First-principles data

## Ca2AlNbO6 in P21/c, (010) surface, 5.4 Å film
HSE06 results
E_vac − E_CBM: 1.34 eV

## Sc2PdGa3 in P63/mmc, neutral vacant scandium site, 36-atom cell
r2SCAN results
density of states within about 0.4 eV of the Fermi energy: 0.659 states/eV per atom

## IrPtGe2 in P21/m
v2-sregTM results
density of states within about 0.2 eV of the Fermi energy: 0.159 states/eV per atom

## Sr3Ta2TiO9 in P-3m1, nitrogen on the oxygen site (next to 2 Ta), 11.1% N
HISS results
density of states within about 0.4 eV of the Fermi energy: 0.157 states/eV per atom

## SrPdAl3 in I4mm
r2SCAN results
density of states within about 0.2 eV of the Fermi energy: 0.416 states/eV per atom

## Zr5Sn3S in P63/mcm, neutral vacant tin site, 36-atom cell, from the pure elements
MACE-MPA-0 (machine-learned potential) results
ΔE_f: 3.26 eV

## VRu3(10-10) slab in P63/mmc, 14.0 Å film
r2SCAN+SOC results
work function: 4.66 eV

## Fe2O3 in R-3c, phosphorus on the oxygen site, 1 in 24
r2SCAN results
a-axis lattice constant: 5.007 angstrom
c: 13.73 angstrom
average bond length at the dopant site (4 nearest neighbors): 2.121 angstrom
relative change in mean atomic volume: 14.69 %